Computed values

Task: estimate the r2SCAN result for NbMn$_3$Ir$_5$ (R3).
Answer: mass density 15.57 g cm⁻³, energy relative to competing phases 219 meV/atom, cohesive energy E$_c$ 6.08 eV atom⁻¹ and electronic DOS g(E$_F$) 0.79 per eV per atom

Task: estimate the r2SCAN result for TaPd$_2$Ge$_3$ (I4/mmm).
Answer: magnetization M 0.0 μB/atom

Task: estimate the r2SCAN result for Sm$_4$EuNi$_3$C (P2$_1$/m).
Answer: formation energy per atom -0.2 eV atom⁻¹

Task: estimate the PET-MAD, harmonic, on a structure that the potential relaxed and DFT didn't result for MgSi$_5$ (P31m).
Answer: lowest Γ-point optical phonon frequency from a machine-learned potential (negative if imaginary) 34 cm-1, maximum phonon frequency at Γ from a machine-learned interatomic potential (no NAC) 507 cm-1, lowest vibrational wavenumber among modes that double the unit cell (machine-learned force field, negative when imaginary) 17 cm-1, imaginary soft-mode frequency from an ML potential (most negative value, 0 if none) 0 cm-1, highest phonon wavenumber calculated with a machine-learning force field 507 cm-1 and average phonon frequency from a machine-learning interatomic potential 300 cm-1